Ti2Mg in I4/mmm | r2SCAN (remark: without LO-TO splitting) | ω_max(Γ): 289 cm^-1
LaRh2B2O in I4/mmm, shear strain of +4.5% between the [110] and [001] directions | HSE06 (remark: without LO-TO splitting) | ω_max(Γ): 637 cm^-1
GaInPSb in I212121 | MACE-MPA-0 (machine-learned potential) (remark: without LO-TO splitting) | ω_max(Γ): 307 cm^-1
InGaS3 in Cmc21, -3% uniaxial deformation along [100], cell otherwise fixed | MACE-MPA-0+D3(BJ) (machine-learned potential) (remark: without LO-TO splitting) | ω_max(Γ): 380 cm^-1
δ′-NbN in P63/mmc, -0.8% uniaxial strain parallel to [0001] | SevenNet-l3i5 (machine-learned potential) (remark: without LO-TO splitting) | ω_max(Γ): 620 cm^-1
Heusler GdPd2In, biaxially strained by +2% in the (001) plane | r2SCAN (remark: without LO-TO splitting) | ω_max(Γ): 145 cm^-1
Hf2GaAl3 in R-3m | PET-MAD-S 1.6 (machine-learned potential) (remark: without LO-TO splitting) | ω_max(Γ): 478 cm^-1
BiCrO3 in R3c | MACE-MPA-0 (machine-learned potential) (remark: without LO-TO splitting) | ω_max(Γ): 690 cm^-1
NaPbTeF in P4/nmm, at 6 GPa | r2SCAN (remark: without LO-TO splitting) | ω_max(Γ): 298 cm^-1
Fe2CoPtNi2 in P4mm, biaxially strained by -2.4% in the (110) plane | PET-OMat-S (machine-learned potential) (remark: without LO-TO splitting) | ω_max(Γ): 281 cm^-1
LiVF6 in C2/m, -2.4% uniaxial strain parallel to [001] | r2SCAN (remark: without LO-TO splitting) | ω_max(Γ): 689 cm^-1
HfTi2S6 in R-3, fixed HfZr2S6 cell | PET-OMat-S+D3(BJ) (machine-learned potential) (remark: without LO-TO splitting) | ω_max(Γ): 319 cm^-1